Calculated properties

BaIn$_3$Bi, (100)-oriented film, ~7 Å thick, outermost In replaced by Al
functional: PBEsol+D3(BJ)
remark: doubtful
mean density of states in a window of roughly ±0.2 eV centred on E$_F$: 0.715 states/eV per atom

trigonal Pb$_2$SnSSe$_2$ (#164)
functional: HSE06
calculated widest DOS gap near the Fermi level E$_F$: 0.413 eV
calculated occupied-unoccupied gap: 0.413 eV

Y2Ir3Zn (R-3m), neutral Y vacancy, 24-atom cell, from the pure elements
functional: PBEsol
ΔE$_f$: 3.1 eV

tetragonal BaZrIr (#129), neutral antisite Ir on the Zr sublattice, calculated in a cell of 24 atoms
functional: r²SCAN
mean density of states in a window of roughly ±0.4 eV centred on E$_F$: 0.830 states/eV per atom

orthorhombic Li$_2$BeGe (#44)
functional: PBEsol
lattice parameter a: 4.109 Å
lattice parameter b: 4.110 Å
lattice parameter c: 5.810 Å
ρ$_{calc}$: 3.233 g/cm3
average nearest-neighbour interatomic distance: 2.516 Å
average bond length from Ge to its 8 closest atoms: 2.516 Å

triclinic ordered Ni$_2$BiSbAs$_{0.5}$P$_{1.5}$ (#1)
functional: PBEsol
mean density of states in a window of roughly ±0.4 eV centred on E$_F$: 0.431 states/eV per atom
mixing energy relative to Ni$_2$BiSbAs$_2$ and Ni$_2$BiSbP$_2$ in the P21 structure: 7.679 meV/atom

tetragonal WPd$_9$Zn$_2$ (#123)
functional: r²SCAN
lattice parameter a: 3.875 Å
lattice parameter c: 11.72 Å

elpasolite cesium sodium yttrium chloride, neutral interstitial H, calculated in a cell of 30 atoms
functional: PBEsol
total magnetic moment per cell: 1 μB

rhombohedral lithium hafnium chloride (Li$_2$HfCl$_6$) (#148)
functional: rVV10
elastic modulus C$_{13}$: 7.21 GPa
elastic modulus C$_{33}$: 28.37 GPa
elastic modulus C$_{44}$: 5.99 GPa
Poisson's ratio (Hill): 0.269

monoclinic LaWN$_2$ (#12)
functional: PBEsol
remark: doubtful: it relaxed to a cell whose proportions differ from the given one's by over 8%
mean density of states in a window of roughly ±0.4 eV centred on E$_F$: 0.335 states/eV per atom
Voigt–Reuss–Hill shear modulus: 128.8 GPa
VRH Young's modulus: 319.2 GPa
Poisson's ratio (Hill): 0.239
isotropic aggregate V$_P$: 6.014 km/s
polycrystalline shear wave velocity: 3.520 km/s

ErTiGe (P4/nmm), (100) surface, 4.0 Å film
functional: MACE-MPA-0 (machine-learned potential)
surface energy: 1.4 J/m²

monoclinic CsKO (#12), neutral antisite K on the Cs sublattice, 36-atom cell, μ$_i$ = μ$_i$(pure element)
functional: LDA
remark: doubtful: it includes the strain energy of another functional's geometry
ΔE$_f$: 0.0 eV

orthorhombic GaAl$_2$PSb$_2$ (#44), (100) facet, thickness t = 4.2 Å
functional: LDA
electron affinity χ: 3.9 eV

orthorhombic RuNiSi (#62), (100) facet, thickness t = 8.2 Å
functional: HSE06
remark: doubtful: it includes the strain energy of another functional's geometry
surface energy: 2.8 J/m²

hexagonal ordered MnCoSi$_{0.5}$Ge$_{0.5}$ (#187), (11$\bar{2}$0) facet, thickness t = 4.0 Å
functional: vdW-DF2
magnetization M: 1.0 μB/atom

tetragonal MgScHfFe (#99), (110) facet, thickness t = 8.6 Å
functional: PBEsol
workfunction: 3.8 eV

Au$_5$CuBi$_4$, (110)-oriented film, thickness: approx. 12 Å
functional: r²SCAN
mean density of states in a window of roughly ±0.2 eV centred on E$_F$: 0.480 states/eV per atom

trigonal Nb$_2$W$_3$Mo$_4$ (#164), (10$\bar{1}$0) facet, thickness t = 7.7 Å
functional: rev-vdW-DF2
workfunction: 4.3 eV

Ta2Ni9Al (P4/mmm), Mo substituting for Ta, 1 in 8
functional: r²SCAN
substitution energy E$_{sub}$: 1.6 eV

hexagonal Hf$_2$InN (#194), W at the Hf position, 1/16 substitution
functional: PBEsol
mean density of states in a window of roughly ±0.4 eV centred on E$_F$: 0.361 states/eV per atom

BaAuNiSn$_2$, (100)-oriented film, ~9 Å thick, indexed on the ordered crystal's axes, outermost Sn replaced by In
functional: optB86b-vdW
calculated band gap E$_g$: 0.0 eV

Pt3SSe2Te3 (Cm)
functional: r2SCAN+rVV10
volume: 22 Å^3/atom

Hf6MoAl (I4/mmm), (100) surface, 6.8 Å film
functional: HSEsol
remark: doubtful: it includes the strain energy of another functional's geometry
surface energy: 2.0 J/m²

Ba4CaAl5Sn (P-6m2), Bi substituting for Sn, 1 in 4
functional: r2SCAN+rVV10
remark: doubtful
substitution energy E$_{sub}$: -0.7 eV

tetragonal TiVC (#119), (100) facet, thickness t = 6.2 Å
functional: WC
mean density of states in a window of roughly ±0.2 eV centred on E$_F$: 0.795 states/eV per atom

chalcopyrite cadmium germanium phosphide, Be at the Cd position, 1/8 substitution
functional: HSE06
calculated widest DOS gap near the Fermi level E$_F$: 1.619 eV
calculated occupied-unoccupied gap: 1.619 eV
measured: undoped CdGeP2 (I-42d): band gap = 1.8 eV (0 K)

monoclinic ordered Hf$_{0.5}$Ti$_{0.5}$Si (#5)
functional: AM05
mean density of states in a window of roughly ±0.4 eV centred on E$_F$: 0.397 states/eV per atom

LaFeCoAsN (Cmc21)
functional: HSE06
remark: doubtful
calculated band gap E$_g$: 0.0 eV

Hf5Al2N3 (R-3m), neutral Al vacancy, 40-atom cell, from the pure elements
functional: r2SCAN+SOC
remark: doubtful: it includes the strain energy of another functional's geometry
ΔE$_f$: 3.5 eV

tetragonal Cr$_2$Co (#139), (110) facet, thickness t = 8.5 Å
functional: MACE-MPA-0 (machine-learned potential)
surface energy: 2.7 J/m²

tetragonal iron indium selenide (FeIn$_2$Se$_4$) (#121)
functional: PET-OMat-S (machine-learned potential)
B$_0$: 27 GPa

Zn15In (P-6m2)
functional: SG4
mean density of states in a window of roughly ±0.4 eV centred on E$_F$: 0.216 states/eV per atom